DFT results

Calculations on vacant O site in amorphous In–Ga oxide (In:Ga = 1:5) (180-atom sample no. 5, Fermi level at the conduction band minimum, against ½O2) with HISS (remark: a learned potential made the glass; not checked against measurements) yield a defect formation energy at the lowest-energy site, q = +2 of 3.79 eV.
Calculations on H interstitial in amorphous In-Si-Zn-O (In:Si:Zn = 3:1:2) (145-atom sample no. 1, Fermi level at the conduction band minimum, against ½H2) with hybrid DFT (HSE06) (remark: a learned potential made the glass; not checked against measurements; includes a lasting rearrangement of the glass) yield a formation energy of a hydroxyl with two nearby trapped electrons at the most stable site in charge state -1 of 0.45 eV.
Calculations on a-SnO₂ with interstitial H (156-atom sample no. 4, Fermi level at the conduction band minimum, against ½H2) with hybrid DFT (HSE06) (remark: a learned potential made the glass; not checked against measurements) yield a defect formation energy at the lowest-energy site, q = +1 of -1.97 eV and a lowest formation energy over sites at charge -1, considering only hydride configurations at -1 of 0.44 eV.
With DFT (r2SCAN), we obtain for interstitial H in amorphous In-Ga-Mg oxide (In:Ga:Mg = 1:1:1) (154-atom sample no. 6, Fermi level at the conduction band minimum, against ½H2) (remark: a learned potential made the glass; not checked against measurements; includes a lasting rearrangement of the glass) a formation energy of a hydroxyl with two nearby trapped electrons at the most stable site in charge state -1 of -0.34 eV.